HfZrO4 (space group R-3m); PBE; E_f: -3.5 eV/atom
ordered Si0.5Sn0.5 (space group P-3m1); PBEsol; E_f: 0.2 eV/atom
AlB3N4 (space group P-6m2); MACE-MPA-0 (machine-learned potential) (remark: doubtful: it includes the strain energy of another functional's geometry); E_f: -0.6 eV/atom
jervisite (NaO6ScSi2); PBE; E_f: -2.9 eV/atom
ordered Mg0.5Zn0.5O (space group C2/m); PBEsol; E_f: -2.1 eV/atom
PbCd3Se2Te2 (space group Pm); SevenNet-l3i5 (machine-learned potential); E_f: -0.5 eV/atom
O9Pb3TiZr2 (space group Amm2); PBE; E_f: -2.4 eV/atom
LiSbS2 (space group C2/c); PBEsol; E_f: -0.7 eV/atom